Simulation summary

When orthorhombic Be15HgSe8S8 [Fmm2, #42] is calculated with r²SCANh, the net spin moment is 0.0 Bohr magnetons per atom.
When orthorhombic AlHf3O [Cmcm, #63] is calculated with r²SCAN+rVV10, the net spin moment is 0.0 Bohr magnetons per atom.
We ran r²SCAN on tetragonal Pd4YSi2 [P4_2/mnm, #136] and found that its net spin moment is 0.0 Bohr magnetons per atom.
We ran r²SCAN on Ba4Ag3In [Pmm2] and found that its net spin moment is 0.0 Bohr magnetons per atom.
When monoclinic AgCu3Rh4S8O32 [C2/m, #12] is calculated with HSE06, the net spin moment is 0.0 Bohr magnetons per atom.
When cubic Ga16AsN15 [Im-3m, #229] is calculated with r²SCANh, the net spin moment is 0.0 Bohr magnetons per atom.
When alpha-AgSO4 [C2/c] is calculated with r²SCAN+rVV10, the net spin moment is 0.0 Bohr magnetons per atom.
When orthorhombic Ga5Ir3Ac2 [Ibam, #72] is calculated with r²SCAN, the net spin moment is 0.0 Bohr magnetons per atom.
We ran r²SCAN on monoclinic Ba3La2C5O15F2 [C2/m, #12] and found that its net spin moment is 0.0 Bohr magnetons per atom.
When tetragonal Cu2PSe4 [I-42m, #121] is calculated with r²SCAN, the net spin moment is 0.0 Bohr magnetons per atom.
When monoclinic CdZrAs2O8 [C2/m, #12] is calculated with r²SCAN, the net spin moment is 0.0 Bohr magnetons per atom.
When Ni7Cu2 [P-3m1] is calculated with r²SCAN (remark: the magnetic order is undecided), the net spin moment is 0.5 Bohr magnetons per atom.
When cubic cerium dodecaboride (CeB12) [Fm-3m, #225] is calculated with r²SCAN, the net spin moment is 0.0 Bohr magnetons per atom.
When orthorhombic CdCoDy [Cmcm, #63] is calculated with r²SCAN (remark: 4f moments left out), the net spin moment is 0.0 Bohr magnetons per atom.
When orthorhombic FeZrP [Pnma, #62] is calculated with PBEsol, the net spin moment is 0.0 Bohr magnetons per atom.
When Zn8OsTa7O28 [P1] is calculated with r²SCAN (remark: the magnetic order is undecided), the net spin moment is 0.1 Bohr magnetons per atom.
We ran r²SCANh on trigonal RhAl7Ag8O16 [P-3m1, #164] and found that its net spin moment is 0.0 Bohr magnetons per atom.
We ran HSE06 on monoclinic Ga6Sr5O14 [P2_1/c, #14] and found that its net spin moment is 0.0 Bohr magnetons per atom.
We ran r²SCAN+rVV10 on LiGa [Fd-3m] and found that its net spin moment is 0.0 Bohr magnetons per atom.
When triclinic V4Co3CaO12 [P1, #1] is calculated with r²SCAN+U (remark: the magnetic order is undecided), the net spin moment is 0.0 Bohr magnetons per atom.
We ran r²SCANh on tetragonal Cd8WGe7P16 [I-4, #82] and found that its net spin moment is 0.1 Bohr magnetons per atom.
We ran r²SCAN+rVV10 on rhombohedral ordered Mg0.6Cd0.4Te [R3m, #160] and found that its net spin moment is 0.0 Bohr magnetons per atom.
We ran r²SCAN on cubic IrOsTaMg [F-43m, #216] and found that its net spin moment is 0.0 Bohr magnetons per atom.
When tetragonal Hg2AgBSe4 [I-42m, #121] is calculated with r²SCAN+rVV10, the net spin moment is 0.0 Bohr magnetons per atom.